formula	case	functional	remark	result
amorphous In-Ga-O with In:Ga = 2:1	Ga atom (bonded to 5 O at 1.84 to 2.16 Å), melt-quench model no. 3, without defects	DFT-r2SCAN	such values missed their lab check; a learned potential made the glass	nuclear quadrupole coupling constant C_Q of ⁷¹Ga -26.4 MHz; quadrupole asymmetry parameter η 0.26
amorphous mixed oxide of indium, gallium and zinc in the atomic proportions 2:1:2	Ga atom (neighbours O at 1.83, 1.87 and 1.88 Å; H at 1.58 Å; nearest metal In at 3.04 Å; 1.58 Å from the defect) at an O vacancy holding one H (charge -1; as H on metal; the missing O was bonded to 1 Ga and 3 Zn; nearest metals Zn at 1.7 Å, Ga at 2.1 Å, Zn at 2.5 Å, Zn at 2.8 Å and In at 2.8 Å)	LAK on r2SCAN geometries	such values missed their lab check; a learned potential made the glass; it may ionize in a larger cell; metals trap two of the electrons, and in HSE06 such forms are almost never as stable as charge +1	nuclear quadrupole coupling constant C_Q of ⁷¹Ga 19.0 MHz; quadrupole asymmetry parameter η 0.79
amorphous Ga-Zn-O with Ga:Zn = 2:1	Ga atom (with a share of the trapped electrons; neighbours O at 1.87, 1.90 and 1.96 Å; nearest metal Zn at 2.71 Å; 2.79 Å from the defect) at interstitial H (charge -1; as a hydroxyl; nearest metals Zn at 2.3 Å, Ga at 2.4 Å, Ga at 2.5 Å, Ga at 2.7 Å and Ga at 2.8 Å)	DFT-r2SCAN	such values missed their lab check; a learned potential made the glass; metals trap two of the electrons; includes a lasting rearrangement of the glass; the sign means little, as η is near 1	nuclear quadrupole coupling constant C_Q of ⁷¹Ga 15.5 MHz; quadrupole asymmetry parameter η 0.84
amorphous Ga-Zn oxide (Ga:Zn = 5:1)	Ga atom (bonded to 4 O; 2.52 Å from the defect) at an O vacancy holding two H (charge 0; as two H on metals; the missing O was bonded to 3 Ga; nearest metals Ga at 1.7 Å, Ga at 1.9 Å, Ga at 2.3 Å, Ga at 3.3 Å and Ga at 3.4 Å)	DFT-r2SCAN	such values missed their lab check; a learned potential made the glass	nuclear quadrupole coupling constant C_Q of ⁷¹Ga -11.9 MHz; quadrupole asymmetry parameter η 0.88
amorphous InGaZnO4 of low density (5.24 g/cm³)	Ga atom (bonded to 4 O; 3.33 Å from the defect) at an O vacancy with one H 2.3 Å away (charge +1; as H on metal; the missing O was bonded to 1 In, 1 Ga and 1 Zn; the metals nearest to the vacant site are In at 2.1 Å, Zn at 2.4 Å, Ga at 3.3 Å, In at 3.5 Å and Zn at 3.7 Å)	LAK on r2SCAN geometries	such values missed their lab check; a learned potential made the glass; includes a lasting rearrangement of the glass	nuclear quadrupole coupling constant C_Q of ⁷¹Ga 14.8 MHz
amorphous mixed oxide of indium, gallium and zinc in the atomic proportions 1:3:2	Ga atom (bonded to 4 O at 1.80 to 1.89 Å), melt-quench model no. 8, without defects	DFT-r2SCAN	such values missed their lab check; a learned potential made the glass	nuclear quadrupole coupling constant C_Q of ⁷¹Ga -16.2 MHz; quadrupole asymmetry parameter η 0.25
amorphous mixed oxide of indium, gallium and zinc in the atomic proportions 1:1:2	Ga atom (bonded to 4 O; 3.65 Å from the defect) at an O vacancy holding one H (charge -1; as H on metal; the missing O was bonded to 1 In, 1 Ga and 2 Zn; nearest metals In at 1.6 Å, Ga at 1.6 Å, Zn at 2.5 Å, Ga at 2.9 Å and Zn at 2.9 Å)	LAK on r2SCAN geometries	such values missed their lab check; a learned potential made the glass; metals trap two of the electrons, and in HSE06 such forms are almost never as stable as charge +1	nuclear quadrupole coupling constant C_Q of ⁷¹Ga -16.1 MHz
amorphous In-Ga-Zn oxide (In:Ga:Zn = 1:4:1)	Ga atom (bonded to 4 O at 1.84 to 1.93 Å), defect-free, quenched sample 4	DFT-r2SCAN	such values missed their lab check; a learned potential made the glass; the sign means little, as η is near 1	nuclear quadrupole coupling constant C_Q of ⁷¹Ga 16.4 MHz; quadrupole asymmetry parameter η 0.99
amorphous Ga-Zn-O with Ga:Zn = 1:1	Ga atom (bonded to 4 O; 2.89 Å from the defect) at an O vacancy (charge +2; the missing O was bonded to 2 Ga and 1 Zn; nearest metals Zn at 1.5 Å, Ga at 2.1 Å, Ga at 2.9 Å, Zn at 3.1 Å and Ga at 3.3 Å)	DFT-r2SCAN	such values missed their lab check; a learned potential made the glass; includes a lasting rearrangement of the glass	nuclear quadrupole coupling constant C_Q of ⁷¹Ga -17.5 MHz; quadrupole asymmetry parameter η 0.72
amorphous mixed oxide of indium, gallium and zinc in the atomic proportions 3:2:1	Ga atom (bonded to 4 O; 3.42 Å from the defect) at an O vacancy (charge 0; the missing O was bonded to 3 In; nearest metals In at 1.9 Å, In at 1.9 Å, In at 2.5 Å, In at 3.0 Å and Ga at 3.4 Å)	LAK on r2SCAN geometries	such values missed their lab check; a learned potential made the glass	nuclear quadrupole coupling constant C_Q of ⁷¹Ga 16.7 MHz
amorphous In-Ga-O with In:Ga = 1:2	Ga atom (bonded to 4 O; to 5 O without the defect; 2.32 Å from the defect) at an O vacancy (charge +2; the missing O was bonded to 2 In and 2 Ga; nearest metals Ga at 2.3 Å, In at 2.4 Å, Ga at 2.4 Å, In at 2.4 Å and Ga at 3.3 Å)	HSE06 on r2SCAN geometries	such values missed their lab check; a learned potential made the glass	nuclear quadrupole coupling constant C_Q of ⁷¹Ga -12.2 MHz
amorphous In-Ga oxide (In:Ga = 1:5)	Ga atom (bonded to 4 O; 2.38 Å from the defect) at an O vacancy (charge +2; the missing O was bonded to 3 Ga; nearest metals Ga at 2.1 Å, Ga at 2.4 Å, Ga at 3.0 Å, Ga at 3.1 Å and Ga at 3.6 Å)	HSE06 on r2SCAN geometries	such values missed their lab check; a learned potential made the glass; includes a lasting rearrangement of the glass	nuclear quadrupole coupling constant C_Q of ⁷¹Ga -24.3 MHz
amorphous Ga-Zn oxide (Ga:Zn = 1:5)	Ga atom (bonded to 4 O; 3.49 Å from the defect) at interstitial H (charge -1; as H on metal; nearest metals Zn at 1.6 Å, Zn at 1.7 Å, Zn at 3.1 Å, Zn at 3.5 Å and Ga at 3.5 Å)	HSE06 on r2SCAN geometries	such values missed their lab check; a learned potential made the glass; usually not the lowest form at this charge; includes a lasting rearrangement of the glass	nuclear quadrupole coupling constant C_Q of ⁷¹Ga -17.7 MHz
amorphous Ga-Zn-O with Ga:Zn = 1:2	Ga atom (bonded to 4 O; 1.76 Å from the defect) at an O vacancy (charge +2; the missing O was bonded to 1 Ga and 3 Zn; nearest metals Ga at 1.8 Å, Zn at 2.2 Å, Zn at 2.3 Å, Zn at 2.3 Å and Zn at 3.1 Å)	LAK on r2SCAN geometries	such values missed their lab check; a learned potential made the glass	nuclear quadrupole coupling constant C_Q of ⁷¹Ga 22.3 MHz
amorphous In-Ga-Zn oxide (In:Ga:Zn = 2:3:1)	Ga atom (bonded to 6 O; 2.51 Å from the defect) at interstitial H (charge -1; as a hydroxyl; nearest metals Ga at 2.4 Å, Ga at 2.5 Å, In at 2.6 Å, Ga at 2.7 Å and In at 2.9 Å)	HSE06 on r2SCAN geometries	such values missed their lab check; a learned potential made the glass; it may ionize in a larger cell; metals trap two of the electrons, and in HSE06 such forms are almost never as stable as charge +1	nuclear quadrupole coupling constant C_Q of ⁷¹Ga 14.7 MHz
amorphous form of Ga2O3	Ga atom (bonded to 4 O; 3.48 Å from the defect) at an O vacancy holding two H (charge +2; as one H on metal and a hydroxyl; the missing O was bonded to 3 Ga; nearest metals Ga at 1.7 Å, Ga at 2.1 Å, Ga at 2.9 Å, Ga at 3.3 Å and Ga at 3.4 Å)	DFT-r2SCAN	such values missed their lab check; a learned potential made the glass	nuclear quadrupole coupling constant C_Q of ⁷¹Ga 26.0 MHz; quadrupole asymmetry parameter η 0.21
amorphous mixed oxide of indium, gallium and zinc in the atomic proportions 1:3:6	Ga atom (neighbours O at 1.85, 1.87 and 1.88 Å; H at 1.64 Å; nearest metal Zn at 3.07 Å; 1.64 Å from the defect) at an O vacancy holding one H (charge +1; as H on metal; the missing O was bonded to 1 Ga and 3 Zn; nearest metals Ga at 1.8 Å, Zn at 2.0 Å, Zn at 2.3 Å, Zn at 2.8 Å and Ga at 3.4 Å)	LAK on r2SCAN geometries	such values missed their lab check; a learned potential made the glass	nuclear quadrupole coupling constant C_Q of ⁷¹Ga -12.2 MHz; quadrupole asymmetry parameter η 0.49
amorphous mixed oxide of indium, gallium and zinc in the atomic proportions 10:1:1	Ga atom (neighbours O at 1.83, 1.84 and 1.85 Å; H at 1.68 Å; nearest metal In at 2.89 Å; 1.68 Å from the defect) at an O vacancy holding two H (charge +2; as one H on metal and a hydroxyl; the missing O was bonded to 2 In and 1 Ga; nearest metals Ga at 1.8 Å, In at 2.0 Å, In at 2.3 Å, In at 3.2 Å and In at 3.5 Å)	LAK on r2SCAN geometries	such values missed their lab check; a learned potential made the glass	nuclear quadrupole coupling constant C_Q of ⁷¹Ga 19.6 MHz; quadrupole asymmetry parameter η 0.85
amorphous mixed oxide of indium, gallium and zinc in the atomic proportions 2:1:3	Ga atom (bonded to 4 O; 3.26 Å from the defect) at an O vacancy holding one H (charge +1; as H on metal; the missing O was bonded to 1 Ga and 2 Zn; nearest metals Ga at 1.8 Å, Zn at 1.9 Å, Zn at 2.1 Å, Zn at 2.9 Å and Ga at 3.3 Å)	HSE06 on r2SCAN geometries	such values missed their lab check; a learned potential made the glass	nuclear quadrupole coupling constant C_Q of ⁷¹Ga 9.7 MHz
amorphous mixed oxide of indium, gallium and zinc in the atomic proportions 3:1:1	Ga atom (bonded to 4 O; 3.23 Å from the defect) at an O vacancy holding one H (charge -1; as H on metal; the missing O was bonded to 2 In and 2 Zn; nearest metals Zn at 1.7 Å, Zn at 1.9 Å, In at 2.4 Å, Zn at 2.5 Å and Ga at 3.2 Å)	DFT-r2SCAN	such values missed their lab check; a learned potential made the glass; it may ionize in a larger cell; metals trap two of the electrons, and in HSE06 such forms are almost never as stable as charge +1; includes a lasting rearrangement of the glass	nuclear quadrupole coupling constant C_Q of ⁷¹Ga 16.6 MHz; quadrupole asymmetry parameter η 0.33
amorphous In-Ga oxide (In:Ga = 3:1)	Ga atom (bonded to 5 O; 3.61 Å from the defect) at an O vacancy (charge 0; the missing O was bonded to 3 In; nearest metals In at 1.6 Å, In at 2.2 Å, In at 2.6 Å, In at 2.8 Å and Ga at 3.0 Å)	DFT-r2SCAN	such values missed their lab check; a learned potential made the glass	nuclear quadrupole coupling constant C_Q of ⁷¹Ga 22.5 MHz; quadrupole asymmetry parameter η 0.78